DFT results

BaZrN2 in #129; HSEsol; net magnetic moment 0.00 μB/atom
MnZn5Sn5SiSb3As9 in #1; r2SCANh; net magnetic moment 0.00 μB/atom
LiBeAlSi3As6 in #4; r²SCAN; net magnetic moment 0.00 μB/atom
low-temperature 4H-SrMnO3; HSE; net magnetic moment 0.00 μB/atom
BaSF in #64; r²SCAN; net magnetic moment 0.00 μB/atom
KOsF6 in R-3; r2SCAN+rVV10; net magnetic moment 0.00 μB/atom
Ca2CuO3 in #71; r²SCAN; net magnetic moment 0.00 μB/atom
NaHg2InS4 in #121; r²SCAN; net magnetic moment 0.00 μB/atom
Mn7O8 in #225; HSE (remark: the magnetic order is undecided); net magnetic moment 0.20 μB/atom
La3Be2B4 in #164; r2SCAN+rVV10; net magnetic moment 0.00 μB/atom
Ti4Nb2S9 in #164; r2SCAN+rVV10 (remark: the magnetic order is undecided); net magnetic moment 0.07 μB/atom
RbLiO in #129; r2SCAN+rVV10; net magnetic moment 0.00 μB/atom
CaNi5 in #191; r²SCAN; net magnetic moment 0.43 μB/atom
BeThN2 in Pnma; r²SCAN; net magnetic moment 0.00 μB/atom
BaTm2O4 in P-6; r²SCAN (remark: 4f moments left out); net magnetic moment 0.00 μB/atom
BaRh8Ga6Bi2 in #71; r²SCAN; net magnetic moment 0.00 μB/atom
LuSeCl in Pmmn; r2SCAN+D4; net magnetic moment 0.00 μB/atom
YGaTe in #164; r²SCAN; net magnetic moment 0.00 μB/atom
TeSe5 in #5; r2SCAN+rVV10; net magnetic moment 0.00 μB/atom
Rh3PdIn4 in I4/mmm; r2SCAN+rVV10; net magnetic moment 0.00 μB/atom
RbNbO3 in #99; HSEsol; net magnetic moment 0.00 μB/atom
Li4HgCdSn2S8 in P-42m; r2SCAN+rVV10; net magnetic moment 0.00 μB/atom
Zn3SeO4F4 in #10; r2SCAN+rVV10; net magnetic moment 0.00 μB/atom
Hf2Sb in C2/m; r²SCAN; net magnetic moment 0.00 μB/atom